First-principles data

When chalcopyrite CuInSe2 (uniaxial [001] strain of +2%, laterally clamped) is calculated with GGA-PBE, the mean distance to the nearest neighbour is 2.514 Å, the shortest distance from Se to its first shell of neighbours is 2.462 Å and the longest distance from Se to its first shell of neighbours is 2.671 Å.
We ran PBE+D3(BJ) on kochkarite (PbBi4Te7) (uniaxial [11-20] strain of +2.4%, laterally clamped) and found that its mean distance to the nearest neighbour is 3.122 Å, its shortest distance from Pb to its first shell of neighbours is 3.211 Å and its longest distance from Pb to its first shell of neighbours is 3.240 Å.
We ran rev-vdW-DF2 on Sc2Ge2Te5 (space group P-3m1, trigonal) (biaxially strained by +1.5% in the (0001) plane, cell otherwise fixed) and found that its mean distance to the nearest neighbour is 2.935 Å, its shortest distance from Te to its first shell of neighbours is 2.857 Å and its longest distance from Te to its first shell of neighbours is 3.088 Å.
We ran GGA-PBE on Rh3AgB4 (space group Pmm2, orthorhombic) (uniaxial [001] strain of +1.5%, laterally clamped) and found that its mean distance to the nearest neighbour is 2.080 Å, its shortest distance from Ag to its first shell of neighbours is 2.376 Å and its longest distance from Ag to its first shell of neighbours is 2.418 Å.